| crystal | symmetry | case | method | remark | result |
|---|---|---|---|---|---|
| HfZrSi2O8 | Pmm2 | at 7.5 GPa | PBEsol | - | average volume per atom 9.6 Å3/atom |
| Y6InAlN8 | C2/m | - | PBEsol | doubtful | me* 0.29 m_0 |